Q: What does r2SCAN+rVV10 give for initially clean m-HfO2(001) with 11.4 HBr/nm² adsorbed (rearranged structure) (simulation cell with a 1.05 nm² cross-section parallel to the surface) (remark: a rebuilt layer, which a real surface needn't reach)?
A: The mean Bader charge before the modification (lifted surface Hf bonded to 4 Br of the added atoms) is 2.65 e, the mean Bader charge after the modification (lifted surface Hf bonded to 4 Br of the added atoms) is 2.44 e, the mean length of the intact back bonds to O before the modification (lifted surface Hf bonded to 4 Br of the added atoms) is 1.927 Å and the mean length of the intact back bonds to O after the modification (lifted surface Hf bonded to 4 Br of the added atoms) is 2.183 Å.

Task: estimate the r2SCAN+rVV10 result for an unsupported (010) nanosheet comprising 6 cationic layers of orthorhombic Pca21-Hf0.5Zr0.5O2 (polar axis c, Hf and Zr in alternate planes, 2×1 cell, bare, doped with 1 Si for Hf per 53 Å² cell, dopants in the middle layers) (remark: not checked against measurements; the k-mesh can miss a band edge).
Answer: ionisation energy (face with the higher vacuum level) 8.15 eV, ionisation energy (face with the lower vacuum level) 7.97 eV, electron affinity (face with the higher vacuum level) 4.29 eV, electron affinity (face with the lower vacuum level) 4.11 eV and calculated band gap (counting any surface states) 3.9 eV

Q: What does HSE06 (relaxed in HSE06) give for interstitial H in amorphous In2O3 (in cells of 150 atoms) (number of atoms: 150, sample index: 3) (remark: a learned potential made the glass; not checked against measurements; the RPA puts such levels lower in energy)?
A: The transition level below conduction band (+1/-1, between each charge's most stable site, counting only the hydride at -1) is -1.55 eV and the transition level below conduction band (+1/-1, between each charge's most stable site) is -1.49 eV.

Task: estimate the RPBE//r2SCAN+rVV10 result for the etch step CF3I(g) → CF3 (on 1 O) + I (on 1 Ge) (CF3I breaking its C-I bond) on GeO2(110) (rutile, P4_2/mnm, clean surface) (computational cell spanning 1.07 nm² in the surface plane) (remark: not checked against measurements; sensitive to the slab's thickness).
Answer: activation barrier (from the adsorbed state) 1.93 eV, transition-state energy (relative to the separated reactants) 2.07 eV, reverse barrier 2.43 eV and overall barrier (largest rise from any state to a later one) 2.07 eV

Q: What does r²SCAN give for an additional Cl atom in a-Ta50C25N25 (2.49, 2.53 and 3.08 Å from nearby tantalum atoms, at one cell's lowest-energy site) (remark: a most stable site has a host atom moved to another place, and a lower one may have been missed; a learned potential made the glass)?
A: The vibrational frequency of Cl in the fixed host (lowest of three modes) is 174 cm⁻¹, the vibrational frequency of Cl in the fixed host (middle of three modes) is 244 cm⁻¹ and the vibrational frequency of Cl in the fixed host (highest of three modes) is 277 cm⁻¹.

Q: What does ωB97X-D3(BJ) give for the gas-phase ligand-exchange reaction WH(O)Cl3 + SiH4 → WH2(O)Cl2 + SiH3Cl?
A: The W-Cl distance (reacting bond in the first reactant) is 2.27 Å, the W-Cl Mayer bond order (reacting bond in the first reactant) is 1.13, the Hirshfeld charge on the W in the first reactant is 0.64 e, the Si-H distance (reacting bond in the second reactant) is 1.48 Å, the Si-H Mayer bond order (reacting bond in the second reactant) is 0.96 and the Hirshfeld charge on the Si in the second reactant is 0.29 e.

Q: What does PBEsol on r2SCAN geometries give for Mo diffusion by exchange with a vacancy in rhodium aluminide (space group No. 221) (replacing rhodium, with a rhodium-site vacancy as its partner) (remark: not checked against measurements; activation energies built on it missed their lab check)?
A: The migration barrier (in all three dimensions) is 3.46 eV and the top of the highest hop in which the guest moves (above the lowest guest-vacancy pair) is 3.44 eV.

Q: What does HSE06 give for a Nb atom occupying a Zr lattice site (Nb_Zr) in monoclinic zirconium oxide (space group No. 14) (charge 0, spin 1/2, about C1 symmetry, nucleus: Zr with 7 O at 2.04 to 2.28 Å, 3.32 Å from the atom with the most spin) (remark: not checked against measurements)?
A: The quadrupole coupling eQVzz/h of ⁹¹Zr is -23.0 MHz and the field-gradient asymmetry η is 0.11.

Task: estimate the r²SCAN result for H interstitial in an amorphous In-W mixed oxide (In:W = 5:1 by moles of metal) (q = +1, O–H group with O–In = 2.20, 2.22, 2.48 Å and H···O = 1.88 Å to the next O) (remark: a learned potential made the glass; this method's wavenumbers just missed their lab check).
Answer: harmonic O-H stretch wavenumber 3490 cm-1, O-H bond length 0.979 Å and Bader charge of H 0.61 e

Task: estimate the detailed balance with unit sticking on r2SCAN+rVV10//rev-vdW-DF2 result for cyclo[C(CH2CH3)(SiI3)CHCHCHCH] adsorbed on Co/Si-terminated CoSi2(110) (remark: the same calculation in rev-vdW-DF2 missed its lab check on binding energies).
Answer: log10 of the desorption rate constant in s⁻¹ (200 °C) 5.3, log10 of the desorption rate constant in s⁻¹ (300 °C) 7.5 and log10 of the desorption rate constant in s⁻¹ (400 °C) 9.1

Q: What does collision-limit rate theory on CCSD(T)//ωB97X-D3(BJ) give for the gas-phase protolysis YCl3 + CH3OH → Y(CH3O)Cl2 + HCl (remark: the same calculation in ωB97M-V missed its lab check on rates; no saddle was found, and the real rate may be far lower; the pair may be trapped as a complex)?
A: The log10 of an upper bound on the rate constant in cm³ molecule⁻¹ s⁻¹ (100 °C, high-pressure limit) is -13.0, the log10 of an upper bound on the rate constant in cm³ molecule⁻¹ s⁻¹ (200 °C, high-pressure limit) is -12.3, the log10 of an upper bound on the rate constant in cm³ molecule⁻¹ s⁻¹ (300 °C, high-pressure limit) is -11.8 and the log10 of an upper bound on the rate constant in cm³ molecule⁻¹ s⁻¹ (400 °C, high-pressure limit) is -11.4.

Q: What does HSE06 give for Ca on Al's site next to interstitial Cu in α-Al2O3 (space group R-3c) (charge +2, spin 1, about C1 symmetry, nucleus: O with 4 Al at 1.90 to 2.13 Å and 1 Cu at 1.92 Å, 1.92 Å from the atom with the most spin) (remark: the sign means little, as η is near 1)?
A: The quadrupole coupling eQVzz/h of ¹⁷O is -3.45 MHz and the field-gradient asymmetry η is 0.94.

Q: What does r2SCAN on HSE06 geometries give for a F–Ga defect pair (F_O–Ga_Hf) in hafnium zirconate (space group No. 7) (polar orthorhombic phase, Hf and Zr in alternate (001) planes, charge -1, spin 1/2, on the O site with 2 Hf and 1 Zr at a mean 2.11 Å, about C1 symmetry, nucleus: Zr with 7 O at 2.01 to 2.30 Å, 3.45 Å from the atom with the most spin) (remark: this charge is never the stable one)?
A: The net spin on the atom (in its Voronoi cell) is 0.011 electrons.

Task: estimate the r2SCAN+rVV10 result for the band of the Hf-O stretch of OH bonded to Hf (one mode per cell) at the reacting site before the step Hf-O-H* + Zr(NMe2)4 → Hf-O-Zr(NMe2)3* + HNMe2 (earlier: HfCl4 binds at O-H and loses Cl as HCl, then H2O replaces the grafted group's Cl with OH, releasing HCl (three times)) on low-cristobalite SiO2(101) (single-silanol coverage: 4.9 nm⁻²) (cell covering 1.6 square nanometres).
Answer: mean length of the stretching bonds 1.917 Å and Cartesian force constant between the bond's two atoms (along the bond) 25.1 eV/Å²

Q: What does PBEsol on r2SCAN+rVV10 geometries give for a superlattice of alternating (001) layers of rock-salt MgO and ZnO (alternating 2 and 2 cation layers, zero stress, space group P4/nmm, pseudocubic axes with a ≤ b) (remark: not checked against measurements)?
A: The mean Born effective charge of Mg along a is 1.98 e, the mean Born effective charge of Mg along b is 1.98 e, the mean Born effective charge of Mg along c is 2.20 e, the mean Born effective charge of Zn along a is 2.38 e, the mean Born effective charge of Zn along b is 2.38 e and the mean Born effective charge of Zn along c is 2.12 e.

Q: What does r²SCAN give for a Li–vacancy defect pair (Li_Zn–V_Zn) in zinc monoselenide (charge -1, Cs symmetry, local vibrational mode: the 2nd highest of 2)?
A: The harmonic wavenumber is 364 cm-1, the harmonic wavenumber (64-site cell, one k-point) is 371 cm-1 and the harmonic wavenumber (⁶Li in place of ⁷Li at the defect's Li) is 391 cm-1.